Ca3Zn8In3 (C2/m), neutral In vacancy (8-fold site), 28-atom cell, from the pure elements by SevenNet-l3i5 (machine-learned potential) -> formation energy E_f 0.82 eV